DFT results

At the r²SCAN+rVV10 level, a surface Ti atom (bonded to 5 N, and to C of the adsorbate; 0.1 Å above the adsorbate-free surface's top heavy atom; one of 2 alike) beside intact adsorbed C2H2 on clean TiN(100) (adsorbed at an areal density of 0.86/nm²) shows a smallest bonded Ti–N distance of 2.11 Å, a distance from Ti to its farthest bonded N neighbor of 2.26 Å and a Ti–C bond length to the adsorbate of 2.16 Å.
At the r²SCAN+rVV10 level, a Ti atom (bonded to 4 N, and to 2 O of the surface) of intact adsorbed Ti(NMe2)4 on 0.5 ML O(3-fold hollow)/Mo(110)-(2×1) (adsorbed at an areal density of 0.89/nm²) (remark: at best metastable, as a reacted form is lower) shows a smallest bonded Ti–N distance of 1.92 Å, a distance from Ti to its farthest bonded N neighbor of 2.25 Å, a shortest Ti–O_surf bond distance of 2.07 Å, a largest Ti(adsorbate)–O(surface) bond distance of 2.30 Å and a Δz above the uppermost heavy atom of the adsorbate-free surface of 1.8 Å.